Computed values

We ran r2SCAN+rVV10 on orthorhombic La₂CoBe₃ (Pmm2) and found that its volume is 19 Å³/atom. When ScBe2P2 (P-3m1) is calculated with GGA-PBE, the density ρ is 2.94 g/cm3, the decomposition energy (negative if stable) is 0 meV/atom, the cohesive energy Ec is 4.45 eV atom⁻¹ and the total density of states (TDOS) at EF is 0.31 per eV per atom.